DFT results

According to DFT (r2SCAN), CrCuSrS₃ in Cmcm, orthorhombic (remark: without LO-TO splitting) has a highest Γ-point phonon frequency of 330 cm-1.

According to HSE06 + spin-orbit coupling, SnPbTe₂ in R-3m, rhombohedral has an intrinsic electron or hole concentration at 300 K of 2e+17 cm^-3, an intrinsic electron or hole concentration at 600 K of 2.2e+18 cm^-3 and an intrinsic electron or hole concentration at 900 K of 9.9e+18 cm^-3.

According to r2SCAN + spin-orbit coupling, CdCa₂P₂ in Cmc2₁, orthorhombic has an intrinsic conductivity normalised by the relaxation time τ at 900 K of 0.00029 ×10¹⁸ per Ω m s.

At the r2SCAN+rVV10 level, Sr4SiP4 in P42/nmc shows a vibrational free energy F_vib at T = 50 K of 35 meV atom⁻¹, a vibrational free energy F_vib at T = 100 K of 31 meV atom⁻¹, a vibrational free energy F_vib at T = 200 K of 13 meV atom⁻¹, a vibrational free energy F_vib at T = 298 K of -16 meV atom⁻¹, a vibrational free energy F_vib at T = 600 K of -145 meV atom⁻¹ and a vibrational free energy F_vib at T = 1000 K of -375 meV atom⁻¹.

At the r2SCAN + spin-orbit coupling level, electron carriers in Ag₂GeS₃ in Cc, monoclinic (remark: The undoped crystal's own electrons and holes change the coefficient by 10 μV/K or more up to 10¹⁸ per cm³ at 900 K, and the second set's often at heavier doping and lower temperature too. Those values hang on the gap, and on giving electrons and holes the same relaxation time. r2SCAN usually makes a gap too narrow. HSE06 gives these bands a gap of 1.54 eV) shows a maximum power factor per unit relaxation time (PF/τ) at 300 K of 1.6 ×10¹⁰ W/(m K² s), a maximum power factor per unit relaxation time (PF/τ) at 600 K of 4.3 ×10¹⁰ W/(m K² s) and a maximum power factor per unit relaxation time (PF/τ) at 900 K of 7.7 ×10¹⁰ W/(m K² s).

At the DFT (r2SCAN) level, Hf6GaBi2 in P-62m shows a median phonon energy weighted by contribution to the resistivity at 77 K of 12 meV.

At the PBEsol + spin-orbit coupling level, Sn₄AuNi₂ in R-3m, rhombohedral shows a SC transition temperature (mu star = 0.10) of 0.00 K and a SC transition temperature (mu star = 0.16) of 0.00 K.

According to r2SCAN+rVV10, NdCsS₂ in R-3m, rhombohedral has a Cs-projected ⟨ωph⟩ of 63 cm-1, a Nd-projected ⟨ωph⟩ of 110 cm-1 and a S-projected ⟨ωph⟩ of 206 cm-1.